First-principles data

1. Li3Sc3SnGe2 in P-62m: r²SCAN ⟨ε2^inter⟩ (800–2500 nm) 16
2. Fe₃Mo₄ in P6/mmm, no. 191: r²SCAN ⟨ε2^inter⟩ (800–2500 nm) 83
3. Ir₃Rh₃V₂ in P6̄m2, no. 187: r²SCAN ⟨ε2^inter⟩ (800–2500 nm) 48
4. ScSi in Cmcm, no. 63: r²SCAN ⟨ε2^inter⟩ (800–2500 nm) 28
5. InPd₁₄Sc in P4/mmm, no. 123: r²SCAN ⟨ε2^inter⟩ (800–2500 nm) 49
6. Al₂Ag₉Mg in P4/mmm, no. 123: r²SCAN ⟨ε2^inter⟩ (800–2500 nm) 19
7. Ga₂Ir₂CoMnTi₂ in P4̄m2, no. 115: r²SCAN ⟨ε2^inter⟩ (800–2500 nm) 25
8. Pd₈SrP₂ in C2/m, no. 12: r²SCAN ⟨ε2^inter⟩ (800–2500 nm) 38
9. In₂Au₈Cu₃ in Cmmm, no. 65: r²SCAN ⟨ε2^inter⟩ (800–2500 nm) 44
10. ordered RhSb₀.₅As₀.₅ in Pmn2₁, no. 31: r²SCAN ⟨ε2^inter⟩ (800–2500 nm) 26
11. Zr2TiNiIr2Al3 in Amm2: r²SCAN ⟨ε2^inter⟩ (800–2500 nm) 38
12. Sc3Pd5Ag in P63/mcm: r²SCAN ⟨ε2^inter⟩ (800–2500 nm) 21
13. Au₃Pt₂Pd₄ in C2/m, no. 12: r²SCAN ⟨ε2^inter⟩ (800–2500 nm) 56
14. Ag₂LaGeSi in I4mm, no. 107: r²SCAN ⟨ε2^inter⟩ (800–2500 nm) 25
15. In₅Sb in P6̄2m, no. 189: r²SCAN ⟨ε2^inter⟩ (800–2500 nm) 78
16. Cu₃Pd₂Y in P6/mmm, no. 191: r²SCAN ⟨ε2^inter⟩ (800–2500 nm) 50
17. CaTlH in P4/nmm: r²SCAN ⟨ε2^inter⟩ (800–2500 nm) 10
18. MoSc in Imma, no. 74: r²SCAN ⟨ε2^inter⟩ (800–2500 nm) 27
19. Al₆AuRu₅ in Immm, no. 71: r²SCAN ⟨ε2^inter⟩ (800–2500 nm) 25
20. PtBa₂As₃ in Fmmm, no. 69: r2SCAN+rVV10 ⟨ε2^inter⟩ (800–2500 nm) 13
21. Ca2ZnAl7 in P4mm: r²SCAN ⟨ε2^inter⟩ (800–2500 nm) 28
22. CoTiZr in P2₁/m, no. 11: r²SCAN ⟨ε2^inter⟩ (800–2500 nm) 48
23. CuY₅Te₄ in I4/m, no. 87: r2SCAN+rVV10 ⟨ε2^inter⟩ (800–2500 nm) 23
24. NiNbP₂ in P6₃/mmc, no. 194: r²SCAN ⟨ε2^inter⟩ (800–2500 nm) 20
25. AlRhRuY₂ in Imm2, no. 44: r²SCAN ⟨ε2^inter⟩ (800–2500 nm) 32
26. Al₄Zn₃Sr₂Si in P4̄m2, no. 115: r²SCAN ⟨ε2^inter⟩ (800–2500 nm) 31
27. BaMg4Si2 in Cmmm: r²SCAN ⟨ε2^inter⟩ (800–2500 nm) 18
28. Cu₂TiHfGe₄ in P4mm, no. 99: r²SCAN ⟨ε2^inter⟩ (800–2500 nm) 32
29. ReDy₂B₆ in Pbam, no. 55: r²SCAN ⟨ε2^inter⟩ (800–2500 nm) 18
30. IrRhNiNb in Pmmm, no. 47: r²SCAN ⟨ε2^inter⟩ (800–2500 nm) 34
31. Pd4BBi in C2/c: r²SCAN ⟨ε2^inter⟩ (800–2500 nm) 47
32. Re₂Th₂Si₂C in C2/m, no. 12: r²SCAN ⟨ε2^inter⟩ (800–2500 nm) 23